Simulation summary

compound, space group, functional, result
B2CS, No. 122, r2SCAN, avg. on-site spring constant k of B 325 N/m; avg. on-site spring constant k of C 450 N/m; avg. on-site spring constant k of S 359 N/m
MoN3Y, No. 63, r2SCAN, avg. on-site spring constant k of Y 181 N/m; avg. on-site spring constant k of Mo 631 N/m; avg. on-site spring constant k of N 249 N/m
FeO11P3, No. 15, r2SCAN+U, avg. on-site spring constant k of Fe 262 N/m; avg. on-site spring constant k of P 1012 N/m; avg. on-site spring constant k of O 365 N/m
FeO3Ti, No. 1, r2SCAN+U, avg. on-site spring constant k of Fe 147 N/m; avg. on-site spring constant k of Ti 367 N/m; avg. on-site spring constant k of O 199 N/m
GaO7SbY2, No. 74, r2SCAN, avg. on-site spring constant k of Y 206 N/m; avg. on-site spring constant k of Ga 245 N/m; avg. on-site spring constant k of Sb 632 N/m; avg. on-site spring constant k of O 219 N/m
BaO4Se, No. 14, r2SCAN, avg. on-site spring constant k of Ba 91 N/m; avg. on-site spring constant k of Se 956 N/m; avg. on-site spring constant k of O 254 N/m
AuO8RbSe2, No. 12, r2SCAN, avg. on-site spring constant k of Rb 28 N/m; avg. on-site spring constant k of Au 459 N/m; avg. on-site spring constant k of Se 879 N/m; avg. on-site spring constant k of O 267 N/m
BaO5PdTb2, No. 127, r2SCAN, avg. on-site spring constant k of Ba 92 N/m; avg. on-site spring constant k of Tb 220 N/m; avg. on-site spring constant k of Pd 402 N/m; avg. on-site spring constant k of O 169 N/m
Mg3O4V, No. 65, r2SCAN+U, avg. on-site spring constant k of Mg 182 N/m; avg. on-site spring constant k of V 269 N/m; avg. on-site spring constant k of O 197 N/m
BiCl12Cs4Sb, No. 141, r2SCAN+rVV10, avg. on-site spring constant k of Cs 26 N/m; avg. on-site spring constant k of Bi 154 N/m; avg. on-site spring constant k of Sb 323 N/m; avg. on-site spring constant k of Cl 63 N/m
NiPO4, Pnma, r2SCAN+U, avg. on-site spring constant k of Ni 271 N/m; avg. on-site spring constant k of P 790 N/m; avg. on-site spring constant k of O 311 N/m
Cr2GaNaO8, No. 12, r2SCAN, avg. on-site spring constant k of Na 41 N/m; avg. on-site spring constant k of Ga 244 N/m; avg. on-site spring constant k of Cr 1002 N/m; avg. on-site spring constant k of O 282 N/m